compound; space group; system; method; remark; substitution energy [eV]
ZrSiC2; P3m1, trigonal; substitutional Nb on the Zr site, substitution level 1/9; HSE; doubtful: it includes the strain energy of another functional's geometry; 0.86
HfZrTiTe6 (hafnium zirconium titanium telluride); P3m1, trigonal; substitutional Ta on the Hf site, substitution level 1/4; HSE06+D3(BJ); -; 1.83
Zr4C2SbS; P-6m2; Sc substituting for Zr (site 1 of 2), 1 in 16; MS-B86bl; doubtful: it includes the strain energy of another functional's geometry; -0.01
Fe3C-type Pt3Si; -; substitutional Sb on the Si site, substitution level 1/8; GGA-PBEsol; -; 2.07
Zn7Se5Te2; R3m, rhombohedral; substitutional Cl on the Se site (site 2 of 5), substitution level 1/15; r²SCAN; -; 1.32
chalcopyrite zinc tin arsenide; -; substitutional Mo on the Sn site, substitution level 1/8; LDA; doubtful: it includes the strain energy of another functional's geometry; 2.24
CuSbS; Pnma; Bi substituting for Sb, 1 in 8; GGA-PBEsol; -; 0.13
La2Rh3PtP4 (lanthanum rhodium platinum phosphide); C222, orthorhombic; substitutional Au on the Rh site (4-fold site), substitution level 1/9; GGA-PBEsol; -; 0.76